Formula & Case & Theory & Remark & Result \\
\hline
atomic H adsorbed on Ru(0001) precovered with 7.9 CO per nm² & 1.02 nm² cell & rev-vdW-DF2 & - & q$_{ads}$ (Bader) -0.24 e; Δφ on adsorption 0.12 eV; highest-frequency harmonic mode of the adsorbate 1143 cm-1 \\
α-cristobalite SiO$_2$(101) with 4.9 Si-CH$_3$ per nm² and adsorbed O$_3$ & adsorbed without dissociation, 0.61/nm² & r²SCAN+rVV10 & at best metastable, as a reacted form is lower in r2SCAN+rVV10 & adsorbate net charge from Bader analysis -0.04 e; ΔE$_{vac}$ on adsorption -0.04 eV \\
imidazole adsorbed on bare Mo(110) & adsorbed without dissociation, 0.89/nm² & r²SCAN+rVV10 & - & adsorbate net charge from Bader analysis -1.25 e; ΔΦ -0.83 eV \\
ethanethiol adsorbed on clean InP(110) & adsorbed without dissociation, 0.68/nm² & r²SCAN+rVV10 & - & adsorbate net charge from Bader analysis 0.09 e; ΔE$_{vac}$ on adsorption -0.47 eV \\
Ir(cyclo[C(CH2)CHCHCHCH])(chd) adsorbed on Ir(111) & chd: 1,3-cyclohexadiene & rev-vdW-DF2 & - & q$_{ads}$ (Bader) 0.08 e; work function change upon adsorption at one adsorbate per 1.61 nm² -1.31 eV; highest-frequency harmonic mode of the adsorbate 3078 cm-1 \\
SiH2(NEt2)2 adsorbed on chlorinated monoclinic HfO2(-111), with 2.3 terminal Cl and 6.9 bridging Cl per nm² & coverage 0.57 per nm², intact & r²SCAN+rVV10 & - & adsorbate net charge from Bader analysis 0.02 e; ΔE$_{vac}$ on adsorption -0.22 eV \\
Rh(CO)$_4$ on the (111) surface of rhodium precovered with 4.0 CO species per nm² & cell cross-section 1.01 nm^2 & rev-vdW-DF2 & a ligand is bound by another atom than usual & q$_{ads}$ (Bader) -0.32 e; Δφ on adsorption -0.10 eV; highest-frequency harmonic mode of the adsorbate 2061 cm-1 \\